At the PBE level, fcc Cu (remark: doubtful) shows a second-order elastic constant C<sub>11</sub> of 173.0 GPa, a second-order elastic constant C<sub>12</sub> of 120.8 GPa, a Hill-averaged Poisson ratio of 0.338 and an aggregate compressional wave velocity V<sub>P</sub> of 4.830 km/s. In experiments on Cu (Fm-3m), the C11 is 170 GPa (fcc), the C12 is 122.1 GPa (fcc), the Poisson's ratio is 0.34 (fcc, 298 K) and the longitudinal speed of sound is 4.7 km/s (polycrystal, 293 K).

At the SevenNet-l3i5 (machine-learned potential) level, tetragonal Cd<sub>2</sub>PbSSe<sub>2</sub> in I-4m2 (remark: doubtful: the cell is unstable against strain in DFT) shows a second-order elastic constant C<sub>11</sub> of 56.09 GPa, a second-order elastic constant C<sub>12</sub> of 26.50 GPa, a second-order elastic constant C<sub>13</sub> of 37.44 GPa, a second-order elastic constant C<sub>33</sub> of 57.07 GPa and a second-order elastic constant C<sub>44</sub> of -8.92 GPa.

According to PET-OMat-S (machine-learned potential), cubic Ni<sub>2</sub>WSb in Fm-3m (remark: doubtful: the cell is unstable against strain in DFT) has a second-order elastic constant C<sub>11</sub> of 128.5 GPa, a second-order elastic constant C<sub>12</sub> of 200.0 GPa and a second-order elastic constant C<sub>44</sub> of 35.85 GPa.

At the PET-MAD-S 1.6 (machine-learned potential) level, rhombohedral HfTiC in R3m shows a second-order elastic constant C<sub>11</sub> of 283.9 GPa, a second-order elastic constant C<sub>12</sub> of 64.20 GPa, a second-order elastic constant C<sub>13</sub> of 53.56 GPa, a second-order elastic constant C<sub>33</sub> of 249.4 GPa and a second-order elastic constant C<sub>44</sub> of 4.56 GPa.

According to MACE-MPA-0 (machine-learned potential), tetragonal TiVO<sub>4</sub> in I-4m2 has a second-order elastic constant C<sub>11</sub> of 193.1 GPa, a second-order elastic constant C<sub>12</sub> of 224.2 GPa, a second-order elastic constant C<sub>13</sub> of 133.6 GPa, a second-order elastic constant C<sub>33</sub> of 183.7 GPa and a second-order elastic constant C<sub>44</sub> of 9.75 GPa.

At the PET-OMat-S+D3(BJ) (machine-learned potential) level, trigonal MgSn<sub>2</sub>Zn<sub>3</sub>Se<sub>6</sub> in P31m shows a second-order elastic constant C<sub>11</sub> of 56.19 GPa, a second-order elastic constant C<sub>12</sub> of 28.10 GPa, a second-order elastic constant C<sub>13</sub> of 28.09 GPa, a second-order elastic constant C<sub>33</sub> of 72.25 GPa and a second-order elastic constant C<sub>44</sub> of -71.85 GPa.

At the PET-OMAD-S (machine-learned potential) level, Pt3Sn7 in Im-3m shows a second-order elastic constant C<sub>11</sub> of 88.77 GPa, a second-order elastic constant C<sub>12</sub> of 91.88 GPa and a second-order elastic constant C<sub>44</sub> of 7.69 GPa.

At the PBE+D3(BJ) level, rhombohedral Mg<sub>2</sub>BiCl in R3m shows a second-order elastic constant C<sub>11</sub> of 63.27 GPa, a second-order elastic constant C<sub>12</sub> of 37.12 GPa, a second-order elastic constant C<sub>13</sub> of 19.15 GPa, a second-order elastic constant C<sub>33</sub> of 31.30 GPa and a second-order elastic constant C<sub>44</sub> of 16.21 GPa.

At the MACE-MPA-0 (machine-learned potential) level, hexagonal Al<sub>2</sub>InGaO<sub>6</sub> in P-6m2 shows a second-order elastic constant C<sub>11</sub> of 245.7 GPa, a second-order elastic constant C<sub>12</sub> of 256.0 GPa, a second-order elastic constant C<sub>13</sub> of 81.00 GPa, a second-order elastic constant C<sub>33</sub> of 260.8 GPa and a second-order elastic constant C<sub>44</sub> of 79.22 GPa.

At the PBEsol level, tetragonal Cd<sub>2</sub>PbSe<sub>3</sub> in I-4m2 (remark: doubtful: the cell is unstable against strain in DFT) shows a second-order elastic constant C<sub>11</sub> of 59.59 GPa, a second-order elastic constant C<sub>12</sub> of 30.85 GPa, a second-order elastic constant C<sub>13</sub> of 42.11 GPa, a second-order elastic constant C<sub>33</sub> of 57.81 GPa and a second-order elastic constant C<sub>44</sub> of -48.59 GPa.

According to PET-OMAD-S (machine-learned potential), trigonal Ge<sub>5</sub>C<sub>7</sub> in P3m1 has a second-order elastic constant C<sub>11</sub> of 301.8 GPa, a second-order elastic constant C<sub>12</sub> of 108.3 GPa, a second-order elastic constant C<sub>13</sub> of 8.69 GPa, a second-order elastic constant C<sub>33</sub> of 150.7 GPa and a second-order elastic constant C<sub>44</sub> of -57.85 GPa.

According to r²SCAN, Ti in Im-3m (remark: doubtful: the cell is unstable against strain in DFT) has a second-order elastic constant C<sub>11</sub> of 89.14 GPa, a second-order elastic constant C<sub>12</sub> of 123.4 GPa and a second-order elastic constant C<sub>44</sub> of 43.40 GPa.